[HSE06@PBE] Hf3ZrSSe7 (Cm), sheet, 1 layer: electron affinity = 4.71 eV
[PBEsol] GaAlNP (P3m1, #156), (11-20) surface plane, 3.5 Å thick film: electron affinity = 3.19 eV